## reaction Ru(PhEt)(chd)* → Ru(PhEt)* + chd* on Ru(10-15) precovered with 5.9 CO per nm², 1.69 nm² cell, PhEt: ethylbenzene, chd: 1,3-cyclohexadiene
harmonic transition-state theory on rev-vdW-DF2 results
remark: this method missed its lab check on clean surfaces' barriers; a bond is so stretched that an adsorbate may be little more than its pieces; an adsorbate's ring lies on the surface, and has nearly left its metal; the barrier may be far too high, as the path may not begin at the reactant's lowest pose; the barrier may be far too high, as the top wasn't joined to the reactant; no saddle, as the path falls straight to the products; may be too fast, as any rise to the separated fragments isn't counted
decadic logarithm of the forward rate coefficient in s⁻¹ at 200 °C: 6.6
decadic logarithm of the forward rate coefficient in s⁻¹ at 300 °C: 7.7
decadic logarithm of the forward rate coefficient in s⁻¹ at 400 °C: 8.6

## amorphous HfO2 with 6.7 F per nm², C atom (bonded to 3 H and Al; C-Al 1.93 Å) of intact adsorbed AlMe2Cl, coverage 0.84 per nm²
r2SCAN ΔSCF on r2SCAN+rVV10 geometries results
remark: not checked against measurements; one small patch, and a learned potential made the glass; the surface is metastable, as it has a lower form
C 1s binding energy shift relative to C bonded to 3 H and Al in gas-phase AlMe2Cl: -1.64 eV
initial-state effect on the C 1s BE shift relative to the C atom bonded to 3 H and Al in AlMe2Cl vapor: -0.52 eV
C 1s CLS final-state contribution (ref. C bonded to 3 H and Al, gaseous AlMe2Cl): -1.12 eV

## amorphous In-Ga oxide (In:Ga = 1:2), O atom (neighbours Ga at 1.92 Å (which has 4 O), In at 2.05 Å (5 O), In at 2.14 Å (6 O)), defect-free, quenched sample 2, 1 eV broadening, energy scale calibrated to ZnO's measured peak
LAK with a full core hole on r2SCAN geometries results
remark: such values missed their lab check; a learned potential made the glass
O K-edge absorption onset at a cross section of 0.25 Mb: 531.31 eV
centre of gravity of the oxygen K-edge X-ray absorption spectrum over 528–548 eV: 538.63 eV
E$_{peak}$ (O K-edge XAS, peak 1 of 3): 534.2 eV
energy of the 2nd of 3 maxima in the oxygen K-edge X-ray absorption spectrum: 539.4 eV
E$_{peak}$ (O K-edge absorption, peak 3 of 3): 544.6 eV

## amorphous In-Zn oxide (In:Zn = 1:5), O atom (bonded to 4 Zn; 2.87 Å from the defect) at an O vacancy holding one H (charge +1; as H on metal; the missing O was bonded to 2 In and 2 Zn; nearest metals Zn at 2.0 Å, Zn at 2.0 Å, In at 2.2 Å, In at 2.9 Å and Zn at 3.2 Å)
r2SCAN results
remark: such values missed their lab check; a learned potential made the glass
nuclear quadrupole coupling constant C_Q of ¹⁷O: -1.92 MHz
quadrupolar asymmetry: 0.52

## amorphous In-Ga-Zn oxide (In:Ga:Zn = 4:1:1), 21 O atoms (those within 4 Å of the defect) at an O vacancy with one H 4.2 Å away (charge -1; as H on metal; the missing O was bonded to 1 In and 2 Ga; the metals nearest to the vacant site are Zn at 1.7 Å, In at 1.8 Å, In at 2.3 Å, In at 2.4 Å and Ga at 3.5 Å)
r2SCAN results
remark: not checked against measurements; a learned potential made the glass; metals trap two of the electrons, and in HSE06 such forms are almost never as stable as charge +1; without the cell's charged background, about 0.2 eV higher per unit of positive charge
average O 1s XPS binding-energy shift (initial-state approximation, referenced to the same atoms without the defect): -0.05 eV

## C-type Y$_{2}$O$_{3}$, Ti incorporated on the Y sublattice, Y site, CN = 6 (O), d$_{avg}$ = 2.28 Å, M = 1 μB (q = +2), 0 μB (q = +1), metastable at q = +1
HISS results
remark: such values missed their lab check
effective harmonic phonon energy of the q = +2 potential energy curve in the +2/+1 configuration coordinate diagram: 31 meV
ΔE$_{rel}$ at q = +1, initial geometry q = +2: 1.55 eV
Huang–Rhys factor on the q = +1 potential energy surface, starting from the q = +2 structure: 44
effective harmonic phonon energy of the q = +1 potential energy curve in the +2/+1 configuration coordinate diagram: 31 meV
emission linewidth at 0 K for electron capture by the +2 charge state: 0.52 eV

## bare a-Al$_{2}$O$_{3}$ surface, one impact of a neutral 35 eV Ar atom, perpendicular impact 0.1 Å from the topmost atom (O), trajectory 0.10 Å from O at the top and 1.49 Å from Al at −0.5 Å relative to the top, substrate T = 0 K, at the time of greatest force on the projectile
PBEsol on r2SCAN geometries results
remark: not checked against measurements; one trajectory, not a mean; a learned potential made the glass
system potential energy measured from that of the unperturbed target and the free projectile: 11.72 eV

## monoclinic ZrO2 (P21/c), W on Zr's site, charge -1, spin 3/2, about C1 symmetry, nucleus: O with 3 Zr at 2.14 to 2.25 Å and 1 W at 2.15 Å, 2.15 Å from the atom with the most spin
DD-PBE0 on HSE06 geometries results
¹⁷O hyperfine coupling (A$_{xx}$ + A$_{yy}$ + A$_{zz}$)/3: 1.26 MHz
¹⁷O dipolar hyperfine coupling T (A∥ = a$_{iso}$ + 2T): 1.24 MHz
C$_{Q}$(¹⁷O): -1.72 MHz
site spin magnetisation (Voronoi-cell integration): 0.078 electrons

## β-Si3N4(0001) with 6.0 NH2 and 6.0 NH per nm², band of the antisymmetric Si-N stretch of NH bonded to two Si (one mode per cell) at the reacting site after the step N-H* + SiPh(OMe)3 → N-SiPh(OMe)2* + MeOH, 1.5 nm² cell
rev-vdW-DF2 results
remark: the product may have lower forms
mean length of the bonds involved in the stretch: 1.722 Å

## a-In-Zn-O (cation ratio In:Zn = 5:1), O atom (bonded to 3 In and 1 Zn; 3.12 Å from the defect) at interstitial H (charge -1; as a hydroxyl; nearest metals In at 2.6 Å, In at 2.7 Å, In at 2.7 Å, In at 3.0 Å and In at 3.1 Å)
r2SCAN results
remark: such values missed their lab check; a learned potential made the glass; it may ionize in a larger cell; metals trap two of the electrons, and in HSE06 such forms are almost never as stable as charge +1; includes a lasting rearrangement of the glass
nuclear quadrupole coupling constant C_Q of ¹⁷O: 1.79 MHz
quadrupolar asymmetry: 0.57

## bond-breaking step (CH₃)₂NNH₂* → N(CH₃)₂* + NH₂* on Mo(110) with a pre-adsorbed (EtCp) layer of 2.3 nm⁻², surface cell area 1.75 nm²
harmonic transition-state theory on optB88-vdW//rev-vdW-DF2 results
remark: the same calculation in rev-vdW-DF2 missed its lab check on clean surfaces' barriers; may be too fast, as any rise to the separated fragments isn't counted
decadic logarithm of the forward rate coefficient in s⁻¹ at 200 °C: 8.8
decadic logarithm of the forward rate coefficient in s⁻¹ at 300 °C: 9.4
decadic logarithm of the forward rate coefficient in s⁻¹ at 400 °C: 9.9

## one O$_{2}$ molecule on free-standing graphene with a single-ring six-atom vacancy cluster edged by 6 C-H groups (one H per rim carbon)
RPBE-D3(0) on r2SCAN+rVV10 geometries results
remark: r2SCAN+rVV10 missed its lab check on the few such cases measured; the gas may also react with the sheet
energy of the physisorbed state relative to the separated adsorbate and surface: -0.134 eV

## non-crystalline HfAl$_{2}$O$_{5}$, one N2 molecule, most stable site in a single supercell, center 0.98 Å from the nearest unperturbed host atom, shortest guest–host distance d(N–Hf) = 2.36 Å
r2SCAN+rVV10 results
remark: not checked against measurements; a learned potential made the glass; bonds of the glass change; for the intact gas, which may also react with the glass
E$_{sol}$ (vs. free gas, < 0 if bound): 0.81 eV
ZPE correction to E$_{sol}$: 0.08 eV

## O vacancy with 2 Al occupying the place of 2 neighboring Hf in the interfacial region of amorphous HfO$_{2}$ on amorphous SiO$_{2}$, depth in a-HfO$_{2}$ = 1.2 Å, relative to interface 1
HSE06 results
remark: one site in one model
total spin moment in charge state +2: 0.00 Bohr magnetons

## the gas-phase protolysis TiH3F + H2 → TiH4 + HF
collision-limit rate theory on r2SCAN-D4//ωB97X-D3(BJ) results
remark: the same calculation in ωB97M-V missed its lab check on rates; no saddle was found, and the real rate may be far lower
log10 of the upper-bound bimolecular rate constant in cm³/(molecule·s) at 100 °C (high-pressure limit): -43.8
log10 of the upper-bound bimolecular rate constant in cm³/(molecule·s) at 200 °C (high-pressure limit): -36.4
log10 of the upper-bound bimolecular rate constant in cm³/(molecule·s) at 300 °C (high-pressure limit): -31.5
log10 of the upper-bound bimolecular rate constant in cm³/(molecule·s) at 400 °C (high-pressure limit): -28.1

## a-In-Zn-O (cation ratio In:Zn = 2:1), Zn atom (bonded to 4 O at 1.94 to 2.10 Å), sample 3, generated by quenching, no defect introduced
r2SCAN with semicore states results
remark: such values missed their lab check; a learned potential made the glass
⁶⁷Zn C_Q: 43.3 MHz

## Ge(100)-(2×1):Cl (one Cl per dimer atom) with 1.6 O per nm² adsorbed, reaction 1/2 O2(g) → O(surface), 1.28 nm² surface cell
r2SCAN+rVV10 results
remark: this method missed its lab check on metals; a rebuilt layer, which a real surface needn't reach
cumulative average reaction energy up to this coverage, starting from zero: -2.61 eV
incremental reaction energy, averaged from 0.8 per nm² up to this coverage: -2.60 eV

## cubic ZnS, Ti incorporated on the Zn sublattice, spin state with total moment 0 μB for defect charge +2 and 1 μB for defect charge +1
r2SCAN results
remark: this method missed its lab check
(2+/1+) CTL above the VBM: 0.53 eV
(2+/1+) CTL below the CBM: 2.18 eV

## CF$_{3}$C(O)CCO(ads) → CC(CF$_{3}$)O(ads) + CO(ads) on Rh(100)
optB88-vdW//rev-vdW-DF2 results
remark: not checked against measurements
surface reaction energy ΔE, each adsorbate in its own cell: -0.69 eV

## bare Pt(111) surface, reaction C5H5* → C5H4* + H* (ligand's decomposition on a metal; following CpH → C5H5* + H), 1.07 nm² surface cell
r2SCAN+rVV10 results
remark: its electronic state is in doubt
R(C-H) in the transition-state geometry, bond broken: 1.64 Å
lower bound on the imaginary vibrational wavenumber of the transition state: 814 cm⁻¹

## single Na atom adsorbed on Si(111) with a monolayer of Cl (one atop each top-layer Si atom)
transition-state theory on PBEsol with r2SCAN+rVV10's prefactor results
remark: the same calculation in r2SCAN+rVV10 missed its lab check on barriers
jump rate per path along the easiest diffusion direction at 25 °C: 1.4e+10 s⁻¹
jump rate per path along the easiest diffusion direction at 100 °C: 4.4e+10 s⁻¹
jump rate per path along the easiest diffusion direction at 250 °C: 1.6e+11 s⁻¹

## α-cristobalite SiO$_{2}$(101) with 4.9 F per nm² and adsorbed C$_{2}$H$_{6}$, adsorbed without dissociation, 0.61/nm²
rev-vdW-DF2//r2SCAN+rVV10 results
remark: not checked against measurements
E$_{ad}$ (negative values indicate attraction to the surface): -0.20 eV

## cubic In$_{2}$O$_{3}$, Zn incorporated on the In sublattice paired with Mg incorporated on the In sublattice, charge -1, spin 1/2, on the In site with 6 O at a mean 2.18 Å and the In site with 6 O at a mean 2.19 Å, about C1 symmetry, nucleus: O with 2 In at 2.17 to 2.26 Å and 1 Mg at 2.18 Å, with the most spin
HSE06 results
remark: this charge is never the stable one
net p-electron spin within the atom's projector augmented-wave sphere: 0.688 electrons

## single Co adatom at a close-packed step of fcc Co(100)
RPBE results
remark: the same calculation in r2SCAN+rVV10 missed its lab check on metal adatoms
adsorption energy at the step foot, relative to the free atom (negative = bound): -4.015 eV

## Cu substituting for Ru at the Σ5 (210)[001] symmetric tilt grain boundary in CsCl-type RuAl, 0.84 solute atoms per nm²
PBEsol + Landauer transport results
remark: the same calculation in r2SCAN missed its lab check on pure metals' clean boundaries; the solute hardly binds there; the solute's site lies off the boundary plane; may not be converged
segregation-induced change in GB specific resistance: 0.11 fΩ m²
area-specific resistance: 1.81 fΩ m²
mean reflection coefficient for electrons: 70.8 %
area-normalized Landauer conductance: 0.3909 ×10¹⁵ S/m²

## antipolar o-ZrO$_{2}$ (Pbca) with 6.25% Ga cation substitution compensated by 1.56% vacancies on the O sublattice, +1% biaxial strain relative to the polar phase's (111) plane, lowest-energy orientation for this phase, one Zr$_{30}$Ga$_{2}$O$_{63}$ SQS cell
PBEsol results
remark: not checked against measurements
shortest lattice parameter of the pseudocubic cell: 5.034 Å
intermediate pseudocubic lattice constant: 5.091 Å
maximum pseudocubic lattice parameter: 5.250 Å

## V_O+H complex in a-InAlO with In:Al = 2:1, avg. over sites
HSE06 (relaxed in HSE06) results
remark: a learned potential made the glass; not checked against measurements; in r2SCAN it would probably ionise first at some sites
min. hopping barrier (single hop), H moving among metals, charge state +1: 1.19 eV

## RuSi (Pm$\bar{3}$m), Ru vacancy paired with interstitial C
RPBE + defect scattering theory results
remark: not checked against measurements
dρ_0/dc (c → 0): 25.3 μΩ cm per at.%

## Ni (Fm-3m), (301) surface, unreconstructed, vicinal to (100)
LDA on rescaled PBEsol geometries results
remark: not checked against measurements
E$_{surf}$: 3.08 J/m²
measured: Ni (Fm-3m): mean surface energy 1.86 J/m²

## MoF$_{5}$ adsorbed on the I-precovered (5.6 nm⁻²), Si-terminated (112) surface of tetragonal MoSi$_{2}$, surface cell area 1.24 nm²
RPBE//rev-vdW-DF2 results
remark: the same calculation in rev-vdW-DF2 missed its lab check on clean surfaces; the surface itself rearranges; the layer rearranges into a higher form than its reference, and a lower one may exist; the search may have missed a lower arrangement of the layer
adsorption energy, with more negative values meaning stronger binding: 0.38 eV

## Zr at the metal/ceramic-type coincidence boundary joining Ir(111) to the Si-terminated (111) face of 3C-SiC, A = 0.77 nm² per solute, coincidence lattice of 4:3 surface meshes, azimuthal rotation 30°, SiC strained by 1.9% and 1.9%
r2SCAN results
remark: not checked against measurements; an idealized interface, with no sites tried inside the SiC; the conductor would break within itself first
ΔE$_{seg}$^s, bulk Ir substitutional site → Ir fracture surface (negative if segregation is favored): -0.58 eV

## the gas-phase dissociative electron attachment e⁻ + MnCp(CO)2(OH2) → MnCp(CO)2⁻ + H2O
PBE0-D3(BJ)//ωB97X-D3(BJ) results
remark: not checked against measurements; the double hybrid and the other functionals disagree
0 K thermochemical limit for the reaction: -0.91 eV